Simulation summary

In experiments on Na2TeO4 (orthorhombic, Pbcn), the density is 4.28 g/cm³ (measured density). r2SCAN predicts that sodium tellurate(VI) (Na2TeO4) (space group I4/mmm, #139) has a density of 4.386 g/cm³, a mean distance to the nearest neighbour of 1.985 Å, a lattice constant a of 3.875 Å, a lattice constant c of 11.98 Å and a mean distance from the Na site to its 9 nearest neighbours of 2.674 Å. r2SCAN gives Cu5Pd (space group R32, #155) a density of 9.675 g/cm³, a mean distance to the nearest neighbour of 2.556 Å, a lattice constant a of 4.456 Å, a lattice constant c of 12.70 Å and a mean distance from the Cu site to its 12 nearest neighbours of 2.579 Å. HSE06 gives germanous oxide (GeO) (space group P2_13, #198) a density of 5.106 g/cm³, a mean distance to the nearest neighbour of 1.963 Å, a lattice constant a of 4.867 Å and a mean distance from Ge to its 3 nearest neighbours of 1.963 Å. r2SCAN gives In5AlN6 (space group Cmmm, #65) a density of 7.896 g/cm³, a mean distance to the nearest neighbour of 2.215 Å, a lattice constant a of 4.582 Å, a lattice constant b of 13.74 Å, a lattice constant c of 4.576 Å and a mean distance from the In site to its 6 nearest neighbours of 2.307 Å. r2SCAN gives B4P3Sb (space group P3m1) a density of 4.055 g/cm³, a mean distance to the nearest neighbour of 1.997 Å, a lattice constant a of 3.322 Å, a lattice constant c of 11.05 Å and a mean distance from the B site to its 4 nearest neighbours of 2.050 Å. r2SCAN gives Cd2SeTe (space group R3m, #160) a density of 5.596 g/cm³, a mean distance to the nearest neighbour of 2.705 Å, a lattice constant a of 4.490 Å, a lattice constant c of 22.00 Å and a mean distance from the Cd site to its 4 nearest neighbours of 2.752 Å. r2SCAN gives Cs2GeCl2Br2 (space group I4/mmm, #139) a density of 3.725 g/cm³, a mean distance to the nearest neighbour of 2.981 Å, a lattice constant a of 5.327 Å, a lattice constant c of 17.88 Å and a mean distance from the Ge site to its 6 nearest neighbours of 2.714 Å. r2SCAN predicts that LuGa4AlP6 (space group P3m1, #156) has a density of 4.269 g/cm³, a mean distance to the nearest neighbour of 2.385 Å, a lattice constant a of 3.909 Å, a lattice constant c of 19.60 Å and a mean distance from the Lu site to its 4 nearest neighbours of 2.597 Å. r2SCAN gives CaAlBiO (space group P6_3mc, #186) a density of 5.370 g/cm³, a mean distance to the nearest neighbour of 2.169 Å, a lattice constant a of 4.190 Å, a lattice constant c of 11.88 Å and a mean distance from the Bi site to its 3 nearest neighbours of 2.689 Å. PBEsol predicts that Sr5Te4Se (space group C2/m) has a density of 4.912 g/cm³, a mean distance to the nearest neighbour of 3.221 Å, a lattice constant a of 15.31 Å, a lattice constant b of 4.610 Å, a lattice constant c of 11.31 Å and a β of the conventional cell of 119.5 °. PBEsol predicts that GdMnCo4 (space group F-43m, #216) (remark: not the ground state) has a density of 9.246 g/cm³, a mean distance to the nearest neighbour of 2.549 Å, a lattice constant a of 6.852 Å and a mean distance from the Gd site to its 16 nearest neighbours of 2.874 Å. PBEsol gives Hf2CuPd (space group Fm-3m, #225) a density of 12.78 g/cm³, a mean distance to the nearest neighbour of 2.812 Å, a lattice constant a of 6.493 Å and a mean distance from the Cu site to its 8 nearest neighbours of 2.812 Å.